crystal  system  method  remark  segregation energy from the film's middle (negative if favorable) [eV per Ga]
free-standing ZrO<sub>2</sub> slab (parent phase: monoclinic P21/c, orientation: (001), cation layers: 6)  2×1 cell, bare faces, 2 gallium in place of zirconium and 1 oxygen vacancy per 54 Å² cell, dopants in the first cation layer from the surface  r2SCAN on r2SCAN+rVV10 geometries  the same calculation in r2SCAN+rVV10 missed its lab check; the doped film is only metastable with the dopants in the middle  -0.929